| formula | space group | system | functional | remark | result |
|---|---|---|---|---|---|
| B1 magnesium oxide | - | C_Mg, charge -2, 2 unpaired electrons, C relaxed off the site, like an interstitial beside a vacancy, no free-carrier scattering | r2SCAN + T-matrix and Boltzmann transport | this method missed its lab check on dopants that give free carriers; the defect's scattering is probably a little low; leaves out scattering by the defect's spin or reorientation | threshold defect concentration (lowering the lattice thermal conductivity at 300 K by 10%) 1.3e+19 cm⁻³; threshold defect concentration (lowering the lattice thermal conductivity at 300 K by 50%) 1.6e+20 cm⁻³ |
| NiAl | Pm-3m | free-standing 3.04 nm thick (110) film, 15 atomic layers, with 8.6 F atoms/nm² adsorbed in an ordered layer on the top face, 300 K, current along [001], by projection on atomic spheres | r²SCAN | - | share of the ballistic conductance carried by surface states (over 75% of their weight within 5 Å of the surface) 6 % |
| S-site I in free-standing 1T-HfS2 single layer | - | - | HSE | depends on the cell's size; a lower bound, as the guest's own compounds aren't counted; not checked against measurements | formation energy when neutral (Hf-rich, with I from solid I) -1.38 eV; formation energy when neutral (S-rich, with I from solid I) 1.28 eV |
| Ir(111), with a quarter layer of O in fcc hollows (2×2) | - | Cl atom (bonded to Ir of the surface; accepting an H bond from O) of reacted SiHCl3 (split into Cl2Si (on Ir and O), H (on O) and Cl (on Ir)), coverage 0.98 per nm² | r2SCAN on r2SCAN+rVV10 geometries | other products may be lower | Bader charge of Cl (ground state) -0.46 e; Bader charge of Cl (with the core hole, counting its charge) 0.03 e; adsorbate's gain of Bader electrons with the core hole (which overstates the charge transfer) 0.60 |
| gas-phase dissociative ionization e⁻ + Si(nPr)Cl → SiCl + nPr⁺ (rearranged) + 2 e⁻ | - | - | B2GP-PLYP-D3(BJ)//ωB97X-D3(BJ) | not checked against measurements | thermochemical threshold energy at 0 K 10.10 eV |
| isolated Cl⁰–Se⁰ atom pair | - | lowest electronic state found, spin-unrestricted | scalar-relativistic r2SCAN | - | net number of unpaired spins (1.1 Å apart) 1; net number of unpaired spins (1.2 Å apart) 1; net number of unpaired spins (1.3 Å apart) 1; net number of unpaired spins (1.4 Å apart) 1; net number of unpaired spins (1.5 Å apart) 1; net number of unpaired spins (1.6 Å apart) 1 |
| zincite (zinc oxide) | - | Mg_Zn, neutral, 1e20 defects/cm³, averaged over directions | HSE06 (partly with r2SCAN force constants) + T-matrix and Boltzmann transport | the same calculation in r2SCAN missed its lab check | lattice thermal conductivity at 200 K 81.4 W/(m K); lattice thermal conductivity at 400 K 34.4 W/(m K); lattice thermal conductivity at 600 K 20.9 W/(m K) |
| one carbon atom incorporated on the zirconium sublattice of ZrSi2 at 4.6 Å below the silicon-terminated (021) face | - | axes c < a < b, C relaxes off the site | BEEF-vdW on rescaled rev-vdW-DF2 geometries | the same calculation in rev-vdW-DF2 missed its lab check on pure metals | substitution energy (C taken from gaseous CH4 minus 2 H2, Zr returned to solid Zr) 6.53 eV |
| the reaction SiFI2* → SiFI* + I* on Si-terminated NiSi2(111) | - | - | r2SCAN+rVV10//rev-vdW-DF2 | the same calculation in rev-vdW-DF2 missed its lab check | activation barrier from the adsorbed reactant 0.72 eV |
| Al atom dissolved interstitially in amorphous Y2O3 | - | charge +1, Fermi level at mid-gap, mean over cells' lowest sites | r²SCAN | not checked against measurements; a learned potential made the glass; charge or spin leaves the guest in some cells; the glass settled further in some cells | solution energy (against bulk Al) -0.92 eV; solution energy (against a free Al atom) -4.50 eV |
| O at the coincidence interface of Cu(111) with Ta-terminated WC-type TaN(0001) | - | one solute atom per 0.66 nm², matched at 4:3 surface cells, rotated by 30°, TaN strained by -0.6% and -0.6% | GGA-PBEsol | the same calculation in r2SCAN missed its lab check; an idealized interface, with no sites tried inside the TaN; the conductor would break within itself first | Rice-Wang change in the work of separation per solute atom (negative if embrittling) (solute on the TaN fracture surface) -3.01 eV |
| aluminum | Fm-3m, no. 225 | pair of substitutional silicon (replacing aluminum) and interstitial hydrogen atoms, 108-site supercell, 3.29 Å apart, sharing 3 host neighbours, H beside 6 Al | r²SCAN | - | change in the relaxation volume on pairing -1.6 Å³; largest displacement of a host atom 0.04 Å; Bader charge of Si -1.65 e; shortest Si-Al distance 2.78 Å; displacement of Si off the lattice site 0.04 Å; Bader charge of H -1.42 e |
| loss of OH from Lu(OH)2 to give Lu(OH) in the gas phase | - | - | B2GP-PLYP-D3(BJ)//ωB97X-D3(BJ) | not checked against measurements | bond dissociation energy at 0 K 4.48 eV |
| the second intermediate in the aqueous cleavage of the Si-N bond of Si(NH2)2F-NH2 (a cluster model of silicon nitride) by water | - | 3 further explicit waters, in pure water, associative path; at this point: adduct | B3LYP-D4/C-PCM | - | Si-N distance (bond to the leaving group) 1.989 Å; Si-O distance (new bond) 1.695 Å; angle between the new bond and the bond to the leaving group 86 degrees |
| α-cristobalite SiO2(101) slab with single (Q3) silanols at a coverage of 4.9 nm⁻² | - | O atom (in CH3O3S; bonded to S; accepting 2 H bonds from O) of the adsorbed product of the step OH* + MeSO3H → O3SMe* + H2O, coverage 0.61 per nm² | HSE06 ΔSCF on r2SCAN+rVV10 geometries | its lab check passed, but had no case like this; the product may have lower forms | core-level O 1s binding energy (from the vacuum level of the adsorbate-free surface, calibrated to one measured line) 538.38 eV; core-level O 1s binding-energy shift (relative to the substrate's own line) 0.43 eV |
| low-k organosilicate glass (SiCOH) with a 2:3 CH3:Si ratio (Si27C18O45H54 supercell) | - | reaction Si-CH3 + CH3OH → Si-OCH3 + CH4 of one molecule with one Si-CH3 bond, at one 1.85 Å bond picked as typical, with the attacked Si bonded to 3 O and 1 C, and the leaving C to 3 H and 1 Si at angles of 111°, 111° and 111° to the bond | PBE0-D3(BJ) on r2SCAN+rVV10 geometries | the same calculation in r2SCAN+rVV10 missed its lab check on reaction energies; the glass is a bond-switching model | reaction energy (from the free gas and the empty glass, with the by-product removed to the gas, negative if favourable) -1.16 eV |